First-principles data

WMoS3Te in Pm, monoclinic by PET-OMat-S+D3(BJ) (machine-learned potential) → wavenumber of the lowest-lying optical phonon at the Brillouin zone centre (negative if imaginary) 19.83 cm⁻¹
Tl2O2ClBr in Pmm2, orthorhombic by SevenNet-0+D3(BJ) (machine-learned potential) → wavenumber of the lowest-lying optical phonon at the Brillouin zone centre (negative if imaginary) 23.19 cm⁻¹
Ca3Mg4La in P4/mmm, tetragonal by GGA-PBEsol → wavenumber of the lowest-lying optical phonon at the Brillouin zone centre (negative if imaginary) 62.09 cm⁻¹
V8Sn in I4/mmm, tetragonal by PET-OMat-S (machine-learned potential) → wavenumber of the lowest-lying optical phonon at the Brillouin zone centre (negative if imaginary) 103.2 cm⁻¹
TiVFeCo in F-43m, cubic by GGA-PBEsol → wavenumber of the lowest-lying optical phonon at the Brillouin zone centre (negative if imaginary) 205.7 cm⁻¹
SnGeSeTe in R3m, rhombohedral by GGA-PBEsol → wavenumber of the lowest-lying optical phonon at the Brillouin zone centre (negative if imaginary) 68.51 cm⁻¹
MoRu3Al2 in P4/mmm by PET-OMAD-S (machine-learned potential) → wavenumber of the lowest-lying optical phonon at the Brillouin zone centre (negative if imaginary) 121.5 cm⁻¹
InGaNAs in R3m, rhombohedral by GGA-PBEsol → wavenumber of the lowest-lying optical phonon at the Brillouin zone centre (negative if imaginary) 31.76 cm⁻¹
K2HgSeTe in P21/m by MACE-MPA-0 (machine-learned potential) → wavenumber of the lowest-lying optical phonon at the Brillouin zone centre (negative if imaginary) 21.82 cm⁻¹
Ba3Au in R-3m, rhombohedral by GGA-PBEsol → wavenumber of the lowest-lying optical phonon at the Brillouin zone centre (negative if imaginary) 24.47 cm⁻¹
In4GaAs2Sb3 in Imm2 by GGA-PBEsol → wavenumber of the lowest-lying optical phonon at the Brillouin zone centre (negative if imaginary) 31.66 cm⁻¹
calcium nitride fluoride (Ca2NF) in Fd-3m, cubic by PET-MAD-S 1.6 (machine-learned potential) → wavenumber of the lowest-lying optical phonon at the Brillouin zone centre (negative if imaginary) 121.8 cm⁻¹
ThIrBi in F-43m, cubic by PET-MAD-S 1.6+D3(BJ) (machine-learned potential) → wavenumber of the lowest-lying optical phonon at the Brillouin zone centre (negative if imaginary) 107.3 cm⁻¹
Sn2GeSe3 in P3m1, trigonal by PET-OMAD-S (machine-learned potential) → wavenumber of the lowest-lying optical phonon at the Brillouin zone centre (negative if imaginary) 20.03 cm⁻¹
Hg2SnSiAs4 in I-4, tetragonal by GGA-PBEsol → wavenumber of the lowest-lying optical phonon at the Brillouin zone centre (negative if imaginary) 23.10 cm⁻¹
CdSb2 in P-3m1, trigonal by PET-MAD-S 1.6 (machine-learned potential) → wavenumber of the lowest-lying optical phonon at the Brillouin zone centre (negative if imaginary) 79.65 cm⁻¹
LaNiGeN in P4/nmm, tetragonal by MACE-MPA-0 (machine-learned potential) → wavenumber of the lowest-lying optical phonon at the Brillouin zone centre (negative if imaginary) 69.35 cm⁻¹
Y3PtAu2In3 in P-62m, hexagonal by GGA-PBEsol → wavenumber of the lowest-lying optical phonon at the Brillouin zone centre (negative if imaginary) 76.08 cm⁻¹
Ta2W2C3Si in C2/m, monoclinic by GGA-PBEsol → wavenumber of the lowest-lying optical phonon at the Brillouin zone centre (negative if imaginary) -48.44 cm⁻¹
Ca4Pt3Ag in R-3m, rhombohedral by GGA-PBEsol → wavenumber of the lowest-lying optical phonon at the Brillouin zone centre (negative if imaginary) 48.88 cm⁻¹
WPtCu in P4/nmm by GGA-PBEsol → wavenumber of the lowest-lying optical phonon at the Brillouin zone centre (negative if imaginary) 56.03 cm⁻¹
Ta8Rh in I4/mmm, tetragonal by PET-OMat-S (machine-learned potential) → wavenumber of the lowest-lying optical phonon at the Brillouin zone centre (negative if imaginary) 87.46 cm⁻¹
SrRhNiGa2 in I-4m2, tetragonal by GGA-PBEsol → wavenumber of the lowest-lying optical phonon at the Brillouin zone centre (negative if imaginary) 107.5 cm⁻¹
Pd2Au6Al in C2/m by PET-OMat-S (machine-learned potential) → wavenumber of the lowest-lying optical phonon at the Brillouin zone centre (negative if imaginary) 32.90 cm⁻¹